DFT results

r2SCAN run on Al₇MgLa₂ (space group P4̄m2) finished: resistivity times mean free path along worst axis = 18.5 ×10⁻¹⁶ Ω m²
r2SCAN run on AuCu₆ (space group R3̄m) finished: nearest neighbours (Cu–Cu) = 2.40 Å, nearest neighbours (Cu–Au) = 2.56 Å
r2SCAN run on AuLa₂C₂ (space group C2/c) finished: states at the Fermi level = 0.55 per eV per atom
r²SCAN+rVV10 run on CuCa₂O₂I₂ (space group I4/mmm) finished: distance to the next valence band of its spin = 0.24 eV
r2SCAN run on KLiPuO3 (space group P21/m) finished: formation energy = -2.63 eV per atom
r²SCAN+rVV10 run on SnY₆Te₃S₂ (space group C2/m) finished: states at the Fermi level = 0.42 per eV per atom
r2SCAN run on ZrNiPt2 (space group I4/mmm) finished: interband ε2 (3 eV) = 26, interband ε2 (5 eV) = 9.8
r²SCAN+rVV10 run on C₁₁H₁₂OS₂ (space group P1̄) finished: hole mass (at 19° from b) = 3.8 m_e, hole mass (at 26° from the normal to the bc plane) = 8.4 m_e, hole mass (at 16° from the normal to the ab plane) = 34 m_e
r²SCAN+rVV10 run on HfBaSb₂ (space group R3̄m), 121Sb Mössbauer spectrum finished: isomer shift against InSb (Sb) = 1.11 mm/s, quadrupole coupling (Sb) = 1.19 mm/s, field gradient Vzz (Sb) = -2.72 ×10²¹ V/m², field gradient's asymmetry (Sb) = 0.00
r2SCAN run on CuMgSc (space group P6̄2m) finished: formation energy = -0.15 eV per atom
r²SCAN+rVV10 run on SnInSe (space group I4/mmm) finished: width of hyperbolic range = 0.00 eV, mean interband ε2 from 800 to 2500 nm = 25
r2SCAN run on Ti2W3 (space group R-3m) finished: nearest neighbours (W–W) = 2.66 Å, nearest neighbours (Ti–W) = 2.72 Å